First-principles data

Compound; Case; Theory; Remark; Energy to remove that N from the film and insert it into the electrode [eV]
short-circuited RuAl(110)/wurtzite AlN(0001)/RuAl(110) capacitor; 8 cation planes thick, CsCl-type RuAl strained to fit the film, abrupt single-domain model, polarized from bottom to top, with one N moved from the film's outermost layer into the electrode at the top interface, one per 83 Å², neutral cell; PBEsol on r²SCAN+rVV10 geometries; "not checked against measurements; the electrode is strained by up to 6.2%; an electrode reconstructed"; 2.49
w-Al₀.₆₇Sc₀.₃₃N(0001) capacitor (Ir(111) electrodes, shorted, V = 0); 8 cation planes thick, ordered alloy with zigzag chains of the rarer cation, fcc Ir strained to fit the film, abrupt single-domain model, polarized from bottom to top, with one N moved from the film's outermost layer into the electrode at the bottom interface, one per 55 Å², neutral cell; LDA on r²SCAN+rVV10 geometries; not checked against measurements; 2.44